DFT results

compound & symmetry & functional & result \\
\hline
intermetallic Ce4Ni6Al23 & C2/m, No. 12 & DFT (r2SCAN) & nearest neighbours (Ni–Al) 2.34 Å; nearest neighbours (Al–Al) 2.60 Å; nearest neighbours (Ce–Al) 3.07 Å \\
C13H22O2 & Cc, No. 9 & r2SCAN+rVV10 & nearest neighbours (H–O) 0.99 Å; nearest neighbours (C–H) 1.09 Å; nearest neighbours (C–C) 1.34 Å \\
cobalt germanide Co7Ge4 & P-6m2, No. 187 & DFT (r2SCAN) & nearest neighbours (Co–Ge) 2.29 Å; nearest neighbours (Co–Co) 2.34 Å \\
C11H12N4S2 & P-1, No. 2 & r2SCAN+rVV10 & nearest neighbours (H–N) 1.03 Å; nearest neighbours (C–H) 1.08 Å; nearest neighbours (C–N) 1.29 Å; nearest neighbours (N–N) 1.36 Å; nearest neighbours (C–C) 1.38 Å; nearest neighbours (C–S) 1.69 Å \\